Computed values

GaF3 (Cmcm) by DFT-r2SCAN => bulk-to-shear modulus ratio 1.00, longitudinal sound velocity 5.36 km s⁻¹, shear-wave speed cs 3.51 km s⁻¹, vm 3.85 km s⁻¹, Debye temperature θD 481 K, κ_min 1.2 W/m-K
ordered Hf0.25Ti0.75Zn (No. 123) by DFT-r2SCAN (remark: metallic, and in good metals electrons carry most of the heat) => bulk-to-shear modulus ratio 2.09, longitudinal sound velocity 5.10 km s⁻¹, shear-wave speed cs 2.76 km s⁻¹, vm 3.08 km s⁻¹, Debye temperature θD 365 K, κ_min 0.94 W/m-K
NiCoV4O12 (No. 1) by r2SCAN+U => bulk-to-shear modulus ratio 1.97, longitudinal sound velocity 5.62 km s⁻¹, shear-wave speed cs 3.09 km s⁻¹, vm 3.45 km s⁻¹, Debye temperature θD 434 K, κ_min 1.2 W/m-K
MnPS3 (No. 162) by r2SCAN+rVV10 => bulk-to-shear modulus ratio 1.78, longitudinal sound velocity 4.29 km s⁻¹, shear-wave speed cs 2.43 km s⁻¹, vm 2.70 km s⁻¹, Debye temperature θD 294 K, κ_min 0.68 W/m-K